DFT (r2SCAN) predicts that Al44ThLiSi14 (space group P4/m) has an E_f of 0.14 eV atom⁻¹.

DFT (r2SCAN) predicts that the Zn3Ni2Ca (10-10) surface (space group P6/mmm) (alternative termination, non-spin-polarized) has a specific surface energy of 1.34 J/m2.

r2SCAN+D4 gives the NbTeBr (401) surface (space group C2/m) a specific surface energy of 0.20 J/m2.

r2SCAN+rVV10 predicts that Zn4Co4La7LiNaB4 (space group I4mm) has a bulk modulus B0 of 46 GPa.

r2SCAN+rVV10 predicts that PtSc6Cl10 (space group P-1) has a magnetization M of 0.00 μB per atom.

DFT-PBEsol predicts that the SnGaScSrBaO3 (101) surface (space group P4/nmm) has an electron work function of 2.86 eV.

the study of a defect in HSE06 (with r2SCAN's lattice and size correction) predicts that F_O in NbO5As (space group P4/n) has an impurity donor depth below the bottom of the conduction band with the HSE06 hybrid functional of 1.72 eV, a HSE06 defect acceptor level above the VBM of 3.33 eV and an ionisation energy of the defect's deepest level with respect to the nearer band edge (HSE06) of 1.72 eV.

optB86b-vdW gives HfNH (space group Pnma) a density of 10.23 g/cm3 and a signed distance to the hull of all other phases (positive above) of 68 meV per atom.

DFT (r2SCAN) predicts that CaLaCo2N2 (space group P-4m2) has a density of 5.75 g/cm3, a cohesive energy per atom of 4.94 eV atom⁻¹ and a density of states at the Fermi energy of 0.507 per eV per atom.

DFT (r2SCAN) predicts that the (100) surface of Ag23PbHgO4(PO4)7 (space group P1) (remark: may be polar) has a specific surface energy of 0.51 J/m2.

DFT (r2SCAN) gives InPt3N (space group Pm-3m) a computed band gap of 0.00 eV.

DFT (r2SCAN) gives RuPtBi6 (space group Pmn21) an E_f of -0.01 eV atom⁻¹.